AlGa3N3As in Cm, on the lattice of AlGa3N3P; DFT (r2SCAN); mean distance to the nearest neighbour: 1.992 Å; mean distance from the As site to its 4 nearest neighbours: 2.258 Å
Pb3InO in Pm-3m; SevenNet-0 (machine-learned potential) (remark: without LO-TO splitting); highest zone-center phonon frequency: 60 cm-1
NiRu3Hf2 in R-3m; DFT-PBEsol; density of states within about 0.2 eV of the Fermi level: 1.119 states/eV per atom; shear modulus (Hill average): 73.42 GPa; Young's modulus (Hill average): 199.5 GPa; elastic constant C11: 333.8 GPa; elastic constant C12: 221.6 GPa; elastic constant C13: 161.5 GPa
Al2PSb in P3m1; DFT-PBEsol (remark: without LO-TO splitting); highest zone-center phonon frequency: 412 cm-1